First-principles data

ordered Ta₀.₅Nb₀.₅P [Imm2]
functional: LAK
calculated electronic gap between occupied and empty levels: 0.000 eV

ordered Sr₂Hg₀.₅Cd₀.₅Ge [R-3m], neutral V_Sr defect (next to 1 Cd, 4 Ge and 3 Hg), 32 atoms/cell
functional: WC
calculated electronic gap between occupied and empty levels: 0.000 eV

ordered In₀.₂₅Ga₀.₇₅Te₀.₅Se₀.₅ [P3m1]
functional: LDA
calculated electronic gap between occupied and empty levels: 0.030 eV

WMoS2Te2 [P-6m2], Se substituting for S, 1 in 8
functional: HSE06
calculated electronic gap between occupied and empty levels: 0.000 eV

SnGe₃Si₈ [P1]
functional: GFN1-xTB (tight binding)
calculated electronic gap between occupied and empty levels: 0.164 eV

ordered In₀.₅Al₀.₅Sb₀.₂₅As₀.₇₅ [R3m], Pb_Al defect (next to 1 As and 3 Sb), 1 of 8 replaced
functional: r2SCAN
calculated electronic gap between occupied and empty levels: 0.000 eV

graphite (C) [P63/mmc], neutral O interstitial, 48-atom cell
functional: HSE06
calculated electronic gap between occupied and empty levels: 0.163 eV

chalcopyrite CuInSe2 [I-42d], neutral Cu interstitial, 32-atom cell
functional: r2SCAN
calculated electronic gap between occupied and empty levels: 0.000 eV